## β-Ga2O3 (C2/m), C on O's site next to a vacancy of O, in its lowest form at each charge
DD-r2SCAN results
remark: its two charges lie on unlike sites or axes; not checked against measurements
E(0/2-) - E_VBM: 4.48 eV
linear pressure coefficient of ε(0/-2) − E_VBM: -4 meV/GPa
rate of change with pressure of EC − ET for the (0/-2) level: 49 meV/GPa

## isolated system of one neutral strontium atom and one neutral thallium atom, lowest electronic state found, relative to the separate atoms
scalar-relativistic LDA results
remark: not checked against measurements
pair potential V(r) at r = 0.35 Å: 10411.8 eV
pair potential V(r) at r = 0.4 Å: 7180.7 eV
pair potential V(r) at r = 0.45 Å: 5041.4 eV
pair potential V(r) at r = 0.5 Å: 3591.4 eV
pair potential V(r) at r = 0.6 Å: 1959.7 eV
pair potential V(r) at r = 0.7 Å: 1151.2 eV